First-principles data

## CdNa2SiSeTe3 (Cm, monoclinic)
GGA-PBEsol results
energy of formation: -0.50 eV/atom

## HgBe2SSe2 (Cmc21, orthorhombic)
GGA-PBEsol results
mean electron mass: 0.24 m_e

## HfScYMgO6 (R3, rhombohedral), (0001)-plane biaxial strain: -3.6%, cell clamped out of plane
DD-r2SCANH results
calculated band gap: 7.56 eV

## ordered Al0.5Ga1.5O3 (Cm, monoclinic)
r2SCAN meta-GGA results
volume: 10.3 Å³/atom